First-principles data

We ran r²SCAN on Ge2Ta4N3 in P-6m2, No. 187 and found that its V/N is 12.8 Å^3/atom.

When Ag2O3 in Fdd2 is calculated with r²SCAN+rVV10, the calculated minimum vertical gap between the valence and conduction bands is 0.87 eV.

We ran HSEsol on Ba16Ag15Sb15NH in Amm2, No. 38 and found that its ρ is 6.46 g/cm^3 and its energy relative to competing phases is 35 meV/atom.

When Sc2CO in I41/amd is calculated with RPBE, the DFT-RPBE adsorption energy E_ads of N is -0.44 eV.